Task: estimate the G₀W₀@r²SCAN result for CrSeI (Pmmn) (start: r²SCAN).
Answer: E$_{g}$ (G0W0/r2SCAN) 1.26 eV, G0W0/r2SCAN lowest spin-allowed direct bandgap 1.27 eV, energy separation between spin-up and spin-down conduction band edges from one-shot GW on r2SCAN 1.24 eV and spin splitting ΔE$_{VBM}$ (G₀W₀/r²SCAN) 0.20 eV